Simulation summary

crystal & space group & case & method & result \\
\hline
Cu$_3$AgAl$_3$ & P1, triclinic & P1 configuration, 42% heteroatomic pairs & vdW-DF2 & density of states within about 0.4 eV of the Fermi energy 0.302 states/eV per atom \\
VSiC$_2$ & P3m1, trigonal & +1% [11-20] uniaxial strain, lateral dimensions fixed & DFT (PBEsol) & density of states within about 0.4 eV of the Fermi energy 0.386 states/eV per atom; strain energy E$_s$ 1.292 meV per atom; uniaxial tensile stress (negative in compression) 3.714 GPa \\
HfTi$_2$PdNi$_3$P$_4$ & Pm, monoclinic & - & HSE03 & density of states within about 0.4 eV of the Fermi energy 0.212 states/eV per atom \\
ordered Zr$_{0.5}$Ti$_{0.5}$N & P2/m, monoclinic & - & DFT (PBEsol) & density of states within about 0.4 eV of the Fermi energy 0.421 states/eV per atom; ΔE relative to the C2 configuration 21.18 meV per atom \\
URe2 & Cmcm & - & HSE06 hybrid DFT & density of states within about 0.4 eV of the Fermi energy 0.957 states/eV per atom \\
C$_9$H$_7$Sb$_3$ & P-1, triclinic & - & r2SCAN+D3(BJ) & density of states within about 0.4 eV of the Fermi energy 0.115 states/eV per atom \\
MnO$_4$ & P2/m, monoclinic & magnetic moments reversed on every other (100) plane & TM & density of states within about 0.4 eV of the Fermi energy 0.429 states/eV per atom; maximum site-projected spin moment 2.093 μ_B \\
SrCu$_4$Sn$_2$ & I4/mcm, tetragonal & biaxially strained by +2.4% in the (001) plane, cell otherwise fixed & DFT (PBEsol) & density of states within about 0.4 eV of the Fermi energy 0.307 states/eV per atom; avg. in-plane stress (+ = tension) 3.862 GPa \\
Hf3TiSe5Te3 & P3m1 & +1.6% uniaxial strain along [1-100] & HSE06+D3(BJ) & density of states within about 0.4 eV of the Fermi energy 0.191 states/eV per atom \\
Al$_8$N$_2$P$_4$SbAs & Amm2, orthorhombic & -2.25% [001] uniaxial strain & DFT (PBEsol) & density of states within about 0.4 eV of the Fermi energy 0.073 states/eV per atom; strain energy E$_s$ 1.934 meV per atom; uniaxial tensile stress (negative in compression) -1.408 GPa \\
TaCu$_3$Al$_2$ & P6$_3$/mmc, hexagonal & - & r2SCAN meta-GGA & density of states within about 0.4 eV of the Fermi energy 0.328 states/eV per atom \\
Pt₂FeCr & #12 & - & DFT (PBEsol) & density of states within about 0.4 eV of the Fermi energy 1.038 states/eV per atom; spin polarization near E$_F$ 7.65 %; maximum site-projected spin moment 2.599 μ_B; ΔE relative to the Pmm2 configuration 1.892 meV per atom \\
IrCo$_6$Ti$_5$ & Cmmm, orthorhombic & same cell size and shape as IrCo$_6$Ni$_5$ & r2SCAN meta-GGA & density of states within about 0.4 eV of the Fermi energy 1.031 states/eV per atom \\
Sc$_2$IrCo & Fm-3m, cubic & - & r2SCAN meta-GGA & density of states within about 0.4 eV of the Fermi energy 0.344 states/eV per atom; spin polarization near E$_F$ 1.74 %; maximum site-projected spin moment 1.226 μ_B \\
ordered Rh$_5$Sn$_{0.5}$Ge$_{2.5}$ & Pm, monoclinic & +1.5% isotropic strain within the (001) plane & HSE06 hybrid DFT & density of states within about 0.4 eV of the Fermi energy 0.381 states/eV per atom \\
MnRuRhGa & R3m, rhombohedral & at 6 GPa & HSE06 hybrid DFT & density of states within about 0.4 eV of the Fermi energy 0.310 states/eV per atom; maximum site-projected spin moment 3.974 μ_B \\